At the r2SCAN+U level, Fe3(PO4)2(OH)2 (space group P21/c) shows an electron density-of-states effective mass of 18 m_0, an effective density of states for electrons at T = 300 K of 2e+21 cm⁻³, a spacing of the two lowest conduction bands in the spin channel of the CBM of 0.01 eV, a hole DOS effective mass of 21 m_0, an effective density of states at the valence band edge at 300 K of 2.4e+21 cm⁻³ and a ΔE to next VB (same spin) of 1.07 eV.
According to r²SCAN, intermetallic CrNi4Pt7 (space group P-1) has a resistivity–mean free path product along the worst axis of 13.4 ×10⁻¹⁶ Ω m² and a spin polarisation of the current of 3 %.
According to r2SCAN+rVV10, C23H14O (space group P-1) has a shortest C–H distance of 1.08 Å, a shortest C–O distance of 1.23 Å and a nearest-neighbour spacing d(C–C) of 1.36 Å.
According to r²SCAN, intermetallic CrFe2Rh2 (space group C2/c) has a Cr 3d electron count per atom (filled states) of 4.9, an occupied Cr 3d band center relative to the Fermi level of -2.54 eV, a Fe 3d electron count per atom (filled states) of 6.5, an occupied Fe 3d band center relative to the Fermi level of -3.27 eV, a Rh 4d electron count per atom (filled states) of 8.4 and an occupied Rh 4d band center relative to the Fermi level of -3.00 eV.